DFT results

single Zn adatom at an A-type step on Zn(0001) | transition-state theory on RPBE with r²SCAN+rVV10's prefactor (remark: the same calculation in r2SCAN+rVV10 missed its lab check on barriers; the prefactor is assumed, and may be tenfold off; only a scale, as the barrier is under 3 kT) | exchange-mediated step-descent rate per path, 400 °C: 4.3e+10 s⁻¹